Computed values

compound	space group	case	functional	remark	result
AlB2-type YB2	P6/mmm	-	HSE	doubtful: it includes the strain energy of another functional's geometry	formation energy -0.63 eV/atom
ordered HgBr1.5I0.5	Cm	at a pressure of 0.5 GPa	SevenNet-l3i5+D3(BJ) (machine-learned potential)	-	volume 31.8 Å³/atom
ordered In0.75Ga0.25P0.25Sb0.75	Pm	-	GGA-PBEsol	without LO-TO splitting	highest zone-center phonon frequency 283 cm-1
ordered InAs0.4Sb0.6	Imm2	(001) plane strained biaxially by -4.5%	GGA-PBEsol	-	energy relative to the unstrained cell 28.29 meV/atom; mean in-plane stress, positive in tension -3.309 GPa